Task: estimate the DFT-r2SCAN result for Fe1 Ga1 V2 (No. 40).
Answer: saturation magnetisation μ_0M_s 0.19 T and spin polarization at the Fermi level 12 %

Task: estimate the DFT-r2SCAN result for Ca6 Pd1 Si2 (No. 189).
Answer: saturation magnetisation μ_0M_s 0.013 T and spin polarization at the Fermi level -9 %